First-principles data

Compound  Symmetry  System  Theory  Remark  Result  experiment
Na₂TaBiO₆  R3  at p = 4 GPa  r²SCAN  -  lattice parameter along the a axis 5.525 Å; lattice constant c 13.67 Å; crystallographic density D_x 7.329 g/cc; mean NN distance 2.040 Å; shortest bond length from O to its first coordination sphere 1.954 Å; first-shell O bond distance (max.) 2.290 Å  -
In₃Au₄Sn  Im-3m  in the unit cell of Mg₃Au₄Sn  r²SCAN  -  mean NN distance 2.880 Å; mean In-site bond distance (CN = 8) 2.880 Å  -
Hg5S4Te  I-4m2  -  Stillinger-Weber (force field)  -  Hill shear modulus 20.14 GPa; Young's modulus E in the Hill approximation 54.46 GPa; elastic stiffness coefficient c11 86.69 GPa; elastic stiffness coefficient c12 43.29 GPa; elastic stiffness coefficient c13 52.50 GPa; elastic stiffness coefficient c33 83.04 GPa  -
Ga₃AlSb₄  Amm2  uniaxial [001] strain of +2.4%  HSE06  -  computed bandgap energy 0.75 eV  -
NbMnRu₂  P4/mmm  -  r²SCAN-L  -  D(E) averaged from about 0.2 eV below to about 0.2 eV above E_F 0.539 states/eV per atom; mean Fermi velocity ⟨v_F⟩ 3.645 10⁵ m/s; spin polarization around the Fermi energy 55.22 %; maximum site-projected spin moment 3.526 Bohr magnetons  -
InAsS3Se  P1  -  HSE06  -  computed lowest direct bandgap 3.018 eV  -
NbAuZn2  Cmmm  -  r²SCAN  -  cell volume per atom 15.8 Å³/atom  -
Ca₂MgO₃  P-3m1  -  LDA  -  cell volume per atom 11.7 Å³/atom  -
Mg₄IrCu  I422  -  PET-OMat-S (machine-learned potential)  without LO-TO splitting  highest-frequency Γ mode without LO–TO splitting 290 cm⁻¹  -
MgTiRhTl  F-43m  -  PET-OMAD-S+D3(BJ) (machine-learned potential)  -  E_form -0.24 eV atom⁻¹  -
Cs₂PdF₆  P-3m1  at p = 5 GPa  r²SCAN  without LO-TO splitting  highest-frequency Γ mode without LO–TO splitting 597 cm⁻¹  -
Zn5S4Se  Imm2  -  PBEsol  -  E_form -0.79 eV atom⁻¹  -
Al2NP  P3m1  -  HSE06  -  computed bandgap energy 0.35 eV  -
MgRhNi₂C  P4/mmm  -  PBEsol  -  D(E) averaged from about 0.2 eV below to about 0.2 eV above E_F 0.664 states/eV per atom; Hill shear modulus 83.15 GPa; Young's modulus E in the Hill approximation 219.5 GPa; elastic stiffness coefficient c11 329.5 GPa; elastic stiffness coefficient c12 136.8 GPa; elastic stiffness coefficient c13 117.6 GPa  -
Rb₂NaIrO₆  Fm-3m  -  SevenNet-0 (machine-learned potential)  -  softest optical mode frequency at q = 0 (negative if unstable) 72.59 cm⁻¹  -
Zn₂TiSnO₆  R3  -  SevenNet-l3i5+D3(BJ) (machine-learned potential)  without LO-TO splitting  highest-frequency Γ mode without LO–TO splitting 703 cm⁻¹  -
NbIn  P2₁/m  -  MS2  -  D(E) averaged from about 0.2 eV below to about 0.2 eV above E_F 0.411 states/eV per atom; mean Fermi velocity ⟨v_F⟩ 3.914 10⁵ m/s  -
Sn₃Pb₃Si₂  P3m1  biaxial ε_∥ = +1%, (0001) plane  MS1  -  D(E) averaged from about 0.2 eV below to about 0.2 eV above E_F 0.173 states/eV per atom; E_strained − E_unstrained 1.098 meV/atom; mean in-plane stress σ_∥ (positive = tensile) 0.645 GPa  -
Sn₃Se₃S₂Te  P1  -  r²SCAN+rVV10  -  E_form -0.43 eV atom⁻¹  -
InGaBSb₃  Cc  -  PET-MAD-S 1.6 (machine-learned potential)  -  Debye temperature (elastic) 276.9 K  -
CaPd₂SiAs  I4mm  -  r²SCAN  -  cell volume per atom 17.9 Å³/atom  -
Pt₂AgB  R3m  -  LDA  -  D(E) averaged from about 0.2 eV below to about 0.2 eV above E_F 0.247 states/eV per atom; mean Fermi velocity ⟨v_F⟩ 6.738 10⁵ m/s  -
HfPtAg2  I4/mmm  -  SOGGA  -  cell volume per atom 16.6 Å³/atom  -
In₂Ga₃Sb₅  Imm2  -  PBEsol  -  cell volume per atom 30.9 Å³/atom  -
B2 RhAl  Pm-3m  -1% uniaxial strain along [110]  PBEsol  -  softest optical mode frequency at q = 0 (negative if unstable) 282.4 cm⁻¹  -
SnSi₃  Pmmn  -  HSEsol  -  computed bandgap energy 0.72 eV  -
MgCdZn2O4  Cmmm  +0.75% shear strain between [010] and [001]  LDA  -  computed bandgap energy 0.88 eV  -
Y₂Cu₃Si  R-3m  -  PET-OMat-S (machine-learned potential)  -  cell volume per atom 17.0 Å³/atom  -
GeSi₃  P-4m2  at p = 3 GPa  revTPSS  -  cell volume per atom 19.7 Å³/atom  -
Cs₂ThBr₂Cl₃I  Fmm2  -  HISS  -  computed bandgap energy 5.12 eV  -
LaNbO₄ (lanthanum niobate)  I4₁/amd  -  r²SCAN  -  crystallographic density D_x 4.958 g/cc; mean NN distance 1.948 Å; lattice parameter along the a axis 7.589 Å; lattice constant c 6.881 Å; mean Nb-site bond distance (CN = 4) 1.848 Å  LaNbO4 (monoclinic, C2/c): density = 5.906 g/cm³ (powder, X-ray density, XRD unit cell)
TiVCN  P4mm  -  HSE06  -  E_form -1.11 eV atom⁻¹  -